Computed values

When YVO4 (I41/amd) is measured, the band gap is 3.5 eV (host of activated phosphor). Calculations on wakefieldite (YVO₄) with TASK yield a computed smallest direct gap of 3.789 eV.
Calculations on rhombohedral RaSrSTe (R3m) (uniaxially strained by +1% along [0001]) with PBEsol yield a lowest optical phonon frequency at Γ (imaginary shown as negative) of 66.89 cm^-1, an orientationally averaged electronic relative permittivity ε_r,∞ of 5.689, a static refractive index n(0) averaged over directions of 2.385 and a birefringence Δn (n_e − n_o) of 0.002.
Calculations on rhombohedral NaGeSb (R3m) with SevenNet-l3i5+D3(BJ) (machine-learned potential) (remark: doubtful: it relaxed to a cell whose proportions differ from the given one's by over 8%) yield an enthalpy of formation of -0.17 eV/atom.
Calculations on tetragonal LaTi₂Zn (P4/mmm) (constrained to the LaSc₂Zn lattice) with HSE06 (remark: doubtful) yield an average DOS within approximately ±0.2 eV of the Fermi level of 1.059 states/eV per atom.